Compound  Symmetry  System  Functional  Remark  Result  lab value
SiWO4  Cmmm  (100) surface, 6.4 Å film  r2SCAN  -  specific surface energy 1.21 J/m2  -
hexagonal magnesium diboride (11-20)  -  4.6 Å thick  PBE  -  near-Fermi-level density of states (DOS, window half-width ≈ 0.2 eV) 0.481 states/eV per atom  -
HfTiCN  R3m, #160  neutral Hf on the Ti site, 28-atom host supercell  PBEsol  -  near-Fermi-level density of states (DOS, window half-width ≈ 0.4 eV) 0.278 states/eV per atom  -
rock-salt indium phosphide  -  neutral In on the P site, In-rich limit, 32-atom supercell  vdW-DF  doubtful: it includes the strain energy of another functional's geometry  E_form 0.89 eV  -
cubic zinc indium sulfide  Fd-3m, #227  neutral Li interstitial defect, 28-atom host supercell, chemical potentials taken from the elemental phases  PBE  -  E_form -0.56 eV  -
Si2GeSn (11-20)  P3m1, #156  8.2 Å slab, dangling bonds saturated with H  HSEsol  -  theoretical lowest direct bandgap 2.481 eV  -
KO3Br  R3m, #160  -  r2SCAN+D3(BJ)-ATM  -  mean high-frequency relative permittivity 2.818; zero-frequency electronic refractive index (directional average) 1.679; double refraction (n_e − n_o) -0.135  refractive index 1.599 (trigonal, at 589 nm, along c)
Al2AsSb (100)  P-4m2, #115  14.8 Å thick  PBE  -  mean nearest-neighbour distance 2.555 Å; film thickness (nucleus to nucleus) 13.51 Å; separation of the closest pair of atoms 2.445 Å  -
ZnCdCu2F8  I422  -  r2SCAN  doubtful: it includes the strain energy of another functional's geometry  enthalpy of mixing ΔH_mix from the I4/mcm end members CdCuF4 and ZnCuF4 5.555 meV/atom  -
AlVO3 (0001)  R-3, #148  9.1 Å thick  r2SCAN  -  workfunction 3.52 eV  -
SnGe3  Cm, #8  neutral Sn on the Ge site (site 2 of 9), Sn-rich limit, 24-atom supercell  PBEsol  -  E_form 0.07 eV  -
Al3GaB2As6  Cm, #8  -  PET-OMat-S (machine-learned potential)  -  formation energy -0.15 eV atom⁻¹  -
hafnium titanate (001)  P21/c, #14  7.8 Å thick  PBE  -  mean nearest-neighbour distance 1.925 Å; film thickness (nucleus to nucleus) 6.663 Å; separation of the closest pair of atoms 1.811 Å  -
titanium monosulfide (11-20)  P-6m2, #187  9.7 Å thick  LDA  doubtful: it includes the strain energy of another functional's geometry  specific surface energy 2.13 J/m2  -
PtSe2  Pa-3  -  PBE  doubtful: it includes the strain energy of another functional's geometry  formation energy -0.18 eV atom⁻¹  -
ruthenium monosilicide  P-6m2, #187  -  LAK  -  near-Fermi-level density of states (DOS, window half-width ≈ 0.4 eV) 0.535 states/eV per atom  -
Ga2InSc3N6  C2/m, #12  -  PBE  doubtful: it includes the strain energy of another functional's geometry  formation energy -0.85 eV atom⁻¹  -
TiPbSe3  R3m, #160  -  rev-vdW-DF2  -  near-Fermi-level density of states (DOS, window half-width ≈ 0.4 eV) 0.455 states/eV per atom  -
Sc3In  Pm-3m  (111) surface, 5.2 Å film  PBEsol  -  workfunction 3.84 eV  -
Al5GaAs6  P3m1, #156  neutral As-site vacancy (site 1 of 6), 36-atom host supercell  PBEsol  doubtful  net μ_spin per cell 0.250 μ_B; highest spin moment of any atom 0.018 μ_B  -
calcite-type cadmium carbonate  -  -  PBEsol  -  ε(0) 10.1  -
Sc3Lu5Te  P-62m, #189  -  WC  -  near-Fermi-level density of states (DOS, window half-width ≈ 0.4 eV) 1.101 states/eV per atom  -
InScN2 (10-10)  R-3m, #166  4.7 Å thick  PBEsol  -  specific surface energy 2.50 J/m2  -
GeSc2SeS3  Imm2, #44  -  PBEsol  -  D_calc 3.892 g/cc; mean nearest-neighbour distance 2.518 Å; unit-cell parameter a 5.267 Å; lattice parameter b 5.275 Å; unit-cell parameter c 10.37 Å; average distance between S and its 4 nearest neighbours 2.613 Å  -